Calculated properties

When an In atom (neighbours O at 2.09, 2.17, 2.19, 2.20, 2.33 and 2.60 Å; nearest metal Ga at 3.13 Å; 4.62 Å from the defect) at an O vacancy (charge +1; the missing O was bonded to 1 In, 1 Ga and 2 Zn; nearest metals Ga at 1.8 Å, Zn at 2.1 Å, Zn at 2.1 Å, In at 2.7 Å and In at 3.2 Å) in amorphous InGaZnO4 is calculated with r2SCAN (remark: a learned potential made the glass; this form is never the stable one in HSE06), the spin-up minus spin-down s-electron count in the atomic PAW sphere is 0.002 electrons, the p-electron spin moment of the atom within its PAW sphere is 0.001 electrons and the nd↑ − nd↓ in the atom's PAW sphere is 0.001 electrons.